First-principles data

Task: estimate the r²SCAN result for SnGa<sub>2</sub>Au<sub>2</sub> (No. 194).
Answer: B<sub>0</sub> 88 GPa